Computed values

Within DFT (PBEsol), site-exchange disorder in Al$_{3}$Ti (I4/mmm) (D022 structure, long-range order parameter 0.89, where 1 is ordered and 0 random, begun with parallel moments) (remark: relaxed without spin) is found to have a typical nearest-neighbour Ti–Ti separation of 3.81 Å, a typical nearest-neighbor distance from Ti to Al of 2.70 Å and a typical nearest-neighbour Al–Al separation of 2.71 Å.